Task: estimate the PET-OMat-S (machine-learned potential) result for KYAl8 in No. 12.
Answer: shear modulus (Hill average) 23.02 GPa and Young's modulus (Hill average) 60.77 GPa

Task: estimate the PET-OMat-S (machine-learned potential) result for B6N3As2P in No. 157.
Answer: shear modulus (Hill average) 116.0 GPa, Young's modulus (Hill average) 288.4 GPa, highest zone-centre vibration of the computed cell 925.4 cm⁻¹ and energy of mixing from B2NP and B2NAs in the P3m1 structure 0.119 meV/atom

Q: What does Stillinger-Weber (force field) give for Zn4CdS4Se in No. 8?
A: The shear modulus (Hill average) is 31.46 GPa, the Young's modulus (Hill average) is 82.84 GPa, the highest zone-centre vibration of the computed cell is 456.1 cm⁻¹, the energy of mixing from Cd5S4Se and Zn5S4Se in the Imm2 structure is 12.80 meV/atom, the Poisson's ratio (Hill average) is 0.317 and the longitudinal speed of sound in a polycrystal is 5.105 km/s.

Task: estimate the GFN1-xTB (tight binding) result for In3AlGa2N6 in P31m.
Answer: shear modulus (Hill average) 36.43 GPa, Young's modulus (Hill average) 95.67 GPa, highest zone-centre vibration of the computed cell 493.8 cm⁻¹, Poisson's ratio (Hill average) 0.313, Vickers hardness (empirical estimate) 5.500 GPa and longitudinal speed of sound in a polycrystal 4.928 km/s

Q: What does EAM (force field) give for Ta2WMo in No. 71?
A: The shear modulus (Hill average) is 97.72 GPa, the Young's modulus (Hill average) is 257.4 GPa, the Poisson's ratio (Hill average) is 0.317, the longitudinal speed of sound in a polycrystal is 4.786 km/s, the transverse speed of sound in a polycrystal is 2.478 km/s and the elastic Debye temperature is 322.9 K.

Q: What does SevenNet-0 (machine-learned potential) give for Fe3CoNi2 in No. 12?
A: The shear modulus (Hill average) is 48.77 GPa, the Young's modulus (Hill average) is 130.9 GPa, the Poisson's ratio (Hill average) is 0.342, the longitudinal speed of sound in a polycrystal is 4.911 km/s, the transverse speed of sound in a polycrystal is 2.409 km/s and the elastic Debye temperature is 358.7 K.

Task: estimate the GGA-PBE result for In2GaPAs2 in No. 44 (remark: doubtful).
Answer: shear modulus (Hill average) 30.85 GPa, Young's modulus (Hill average) 78.05 GPa, Poisson's ratio (Hill average) 0.265, Vickers hardness (empirical estimate) 4.658 GPa, longitudinal speed of sound in a polycrystal 4.385 km/s and transverse speed of sound in a polycrystal 2.479 km/s

Task: estimate the PET-OMat-S+D3(BJ) (machine-learned potential) result for Sb6STe8 in C2/m.
Answer: shear modulus (Hill average) 15.12 GPa, Young's modulus (Hill average) 37.90 GPa and Poisson's ratio (Hill average) 0.253

Task: estimate the PET-OMat-S (machine-learned potential) result for HfTa2C3 in No. 71.
Answer: shear modulus (Hill average) 189.3 GPa, Young's modulus (Hill average) 465.3 GPa, Poisson's ratio (Hill average) 0.229, longitudinal speed of sound in a polycrystal 6.256 km/s, transverse speed of sound in a polycrystal 3.710 km/s and elastic Debye temperature 540.4 K

Q: What does vdW-DF2 give for Sn3PbSe3S in No. 123?
A: The shear modulus (Hill average) is 23.24 GPa, the Young's modulus (Hill average) is 58.20 GPa, the Poisson's ratio (Hill average) is 0.252, the longitudinal speed of sound in a polycrystal is 3.587 km/s, the transverse speed of sound in a polycrystal is 2.065 km/s and the elastic Debye temperature is 215.7 K.

Task: estimate the PET-MAD-S 1.6 (machine-learned potential) result for La2Mg3Cd5 in No. 38.
Answer: shear modulus (Hill average) 15.49 GPa, Young's modulus (Hill average) 42.19 GPa, highest zone-centre vibration of the computed cell 298.0 cm⁻¹, Poisson's ratio (Hill average) 0.362, longitudinal speed of sound in a polycrystal 3.458 km/s and transverse speed of sound in a polycrystal 1.608 km/s

Q: What does PET-OMAD-S (machine-learned potential) give for Ta3CP2 in R32?
A: The shear modulus (Hill average) is 116.8 GPa, the Young's modulus (Hill average) is 299.7 GPa, the highest zone-centre vibration of the computed cell is 442.1 cm⁻¹ and the energy of mixing from TaP and TaC in the P-6m2 structure is 130.1 meV/atom.